Calculated properties

We ran r²SCAN+D3(BJ) on the (100) surface of Ti3MoSi2C6 (space group C2) (9.7 Å film) and found that its average DOS within approximately ±0.2 eV of the Fermi level is 0.228 states/eV per atom.

We ran DFT-PBEsol on the (100) surface plane of dimanganese antimonide (Mn2Sb) (space group P4/nmm) (7.7 Å thick) (remark: not the ground state) and found that its average DOS within approximately ±0.2 eV of the Fermi level is 0.883 states/eV per atom, its spin polarisation near the Fermi level is -10.88 % and its maximum local spin moment is 3.335 μB.

When CoCuSi2 (space group Pmc21) is calculated with WC, the average DOS within approximately ±0.2 eV of the Fermi level is 0.304 states/eV per atom.

We ran PBE+D3(BJ) on HfSTe (space group C2/m) and found that its average DOS within approximately ±0.2 eV of the Fermi level is 0.159 states/eV per atom.